First-principles data

At the DFT-HSE06 level, MgBe3GeB3P3O18 (space group P-6c2) shows a formation energy of -2.46 eV/atom.
At the r2SCAN+rVV10 level, Ca1 Rb3 Te7 Y3 (space group R3m, No. 160) shows a mass that the first step gives off as Te of 29.6 %.
According to DFT-PBEsol, the (101) surface of FeCoB (space group Fmmm) has a work function of 4.57 eV.
According to DFT-r2SCAN, the (10-10) surface plane of Cr5 Te6 (space group P-31m, No. 162) has a surface energy of 0.49 J/m2.